First-principles data

Formula, Case, Method, Remark, Result
0.25 ML O(fcc)/Ir(111)-(2×2), "Cl atom (bonded to Ir of the surface) of reacted TaCl5 (split into Cl4Ta (on Ir and O) and Cl (on Ir)), adsorbed at a surface density of 0.98 × 10¹⁴ per cm²", PBEsol ΔSCF on r²SCAN+rVV10 geometries, not checked against measurements; other products may be lower, Cl 2p3/2 CLS w.r.t. site-averaged Ta-bound Cl in TaCl5(g) (adsorbate-free surface WF added) -3.26 eV
H-terminated Si0.5Ge0.5(100)-(2×1) with one H per dimer atom, "reaction Si-H* + WF6 → Si-WF5* + HF (ligand exchange on a hydrogen-ended surface), cell cross-section 1.22 nm² parallel to the surface", transition-state theory on HSE06-D3(BJ)//r²SCAN+rVV10, not checked against measurements; a higher saddle may lie on the way; one random arrangement of the alloy, "log10 of the gas-surface reaction rate in s⁻¹ per free site at a reactant gas pressure of 1 Torr and 100 °C -17.2; log10 of the gas-surface reaction rate in s⁻¹ per free site at a reactant gas pressure of 1 Torr and 200 °C -13.2; log10 of the gas-surface reaction rate in s⁻¹ per free site at a reactant gas pressure of 1 Torr and 300 °C -10.6; log10 of the gas-surface reaction rate in s⁻¹ per free site at a reactant gas pressure of 1 Torr and 400 °C -8.7; log₁₀ of the first-order rate constant for reaction from the adsorbed state, in s⁻¹, at 100 °C -11.4; log₁₀ of the first-order rate constant for reaction from the adsorbed state, in s⁻¹, at 200 °C -6.4"